[r2SCAN meta-GGA] Y3Fe2Si3 [Cmcm]: largest atomic moment = 2.36 μB, magnetisation = 0.00 T, size of the spin polarisation at Fermi level = 0.00 %, lead of parallel spins over the best other order = -54 meV per magnetic atom
[r2SCAN+rVV10] PbOsO3 [Fd-3m]: largest atomic moment = 0.79 μB, magnetisation = 0.00 T, size of the spin polarisation at Fermi level = 0.00 %, lead of parallel spins over the best other order = -87 meV per magnetic atom